Simulation summary

When tetragonal ThSn3N (space group P4/nmm, no. 129) (non-spin-polarized) is calculated with DFT-r2SCAN, the mass per unit volume is 7.74 g/cm^3, the E_coh is 4.80 eV/atom and the D(E_F) is 0.246 per eV per atom.